* single molybdenum adatom on Cu(111) whose surface layer is a quarter Bi: transition-state theory on PBEsol with r2SCAN+rVV10's prefactor (remark: not checked against measurements; the adatom is metastable, as it's lower once it enters or rearranges the surface; functionals disagree on its spin; the added element's arrangement is assumed; the prefactor is assumed, and may be tenfold off) rate per path of exchange with a surface atom (25 °C) 0.00080 s⁻¹, rate per path of exchange with a surface atom (100 °C) 1.0 s⁻¹, rate per path of exchange with a surface atom (250 °C) 3500 s⁻¹, rate per path of exchange with a surface atom (400 °C) 320000 s⁻¹